{"compound": "SrPbLu2O6", "space_group": "R3", "method": "r2SCAN", "density [g/cm³]": 8.51, "energy above competing phases [meV/atom]": 46, "cohesive energy [eV/atom]": 5.88}
{"compound": "K2MgGeS4", "space_group": "I-4", "method": "r2SCAN", "volume [Å³ per atom]": 26.3}
{"compound": "Cs2WO4", "space_group": "Fd-3m", "method": "r2SCAN+rVV10", "volume [Å³ per atom]": 22.1}
{"compound": "SrCo2OsO6", "space_group": "P-31c", "method": "r2SCAN+U", "volume [Å³ per atom]": 13.6}
{"compound": "Ca2TeSe", "space_group": "P63/mmc", "method": "r2SCAN", "formation energy [eV per atom]": -2.09}
{"compound": "sodium vanadium tungsten oxide (NaVWO6)", "space_group": "P3", "system": "compare: mixture", "method": "PBE", "volume in PBE [Å³ per atom]": 13.18, "formation energy in PBE [eV per atom]": -2.205}
{"compound": "RbNaPb2Se3", "space_group": "P-1", "method": "r2SCAN+rVV10", "density [g/cm³]": 5.70, "energy above competing phases [meV/atom]": 38, "cohesive energy [eV/atom]": 3.23}
{"compound": "ThSiO4", "space_group": "I41/amd", "method": "PET-MAD", "rise of pressure for each kelvin at fixed volume and 300 K by a learned potential [MPa/K]": 1.05}
{"compound": "perovskite potassium cobalt fluoride", "space_group": "Pm-3m", "method": "r2SCAN+U", "largest atomic moment [μB]": 2.63, "magnetisation [T]": 0.00, "lead of parallel spins over the best other order [meV per magnetic atom]": -45, "observed": "ordered moment = 3.3 μB (perovskite, for Co)"}
{"compound": "AgHgAsS3", "space_group": "Cc", "method": "r2SCAN+rVV10", "bulk modulus [GPa]": 41}
{"compound": "Li5Hg2As3Se12", "space_group": "Pc", "method": "r2SCAN", "density [g/cm³]": 4.78, "energy above competing phases [meV/atom]": 41, "cohesive energy [eV/atom]": 2.72}
{"compound": "Sc(OH)2Br", "space_group": "P21/m", "method": "r2SCAN+rVV10", "volume [Å³ per atom]": 13.7}
{"compound": "erbium rhodium platinum hydride (Er2RhPtH)", "space_group": "P4/mmm", "method": "r2SCAN", "volume [Å³ per atom]": 16.5}
{"compound": "sodium nickel tin oxide (Na6Ni3Sn7O20)", "space_group": "Pm", "method": "r2SCAN+U", "volume [Å³ per atom]": 11.9}
{"compound": "vacancy-ordered double perovskite cesium hexabromopalladate(IV)", "space_group": "Fm-3m", "method": "r2SCAN+rVV10", "density [g/cm³]": 4.80, "energy above competing phases [meV/atom]": -57, "cohesive energy [eV/atom]": 2.85}
{"compound": "nickel manganese oxide (NiMnO3)", "space_group": "Pm-3m", "method": "r2SCAN", "volume [Å³ per atom]": 9.7}